Calculated properties

Formula & Case & Functional & Result \\
\hline
gaseous Sb(OiPr)3 & - & PBE0-D3(BJ) & shortest Sb-O distance (centre to ligand) 1.939 Å; longest Sb-O distance (centre to ligand) 1.959 Å; intrinsic atomic orbital charge on the central Sb 1.44 e; Bader charge on the central Sb 1.91 e \\
gaseous SbO2Br⁺ & doublet, cation of: bromodioxoantimony & ωB97X-D3(BJ) & shortest Sb-O distance (center to ligand) 1.765 Å; longest Sb-O distance (center to ligand) 1.919 Å; Sb-Br distance 2.352 Å; smallest Br-Sb-O angle 103 degrees; largest Br-Sb-O angle 134 degrees; O-Sb-O angle 123 degrees \\
gaseous [Sb(OiPr)3]2 & - & PBE0-D3(BJ) & shortest Sb-O distance (centre to ligand) 1.947 Å; longest Sb-O distance (centre to ligand) 2.590 Å; intrinsic atomic orbital charge on the central Sb 1.43 e; Bader charge on the central Sb 1.94 e; distance between the two central atoms 3.781 Å \\